Calculations on CuSiB6 (space group Cmce) with the study of doping limits (r2SCAN, against HSE06's band edges) yield an n-type doping limit below the conduction band minimum of 1.41 eV.
With the study of doping limits (r2SCAN+rVV10, against HSE06's band edges), we obtain for rock-salt SnTe (space group Fm-3m) an n-type doping limit below the conduction band minimum of 0.34 eV.
Calculations on potassium thiogallate (space group C2/c) with the study of doping limits (r2SCAN, against HSE06's band edges) yield an n-type doping limit below the conduction band minimum of 0.51 eV.
With the study of doping limits (r2SCAN+rVV10, against HSE06's band edges), we obtain for KInTe2 (space group I4/mcm) an n-type doping limit below the conduction band minimum of -0.38 eV.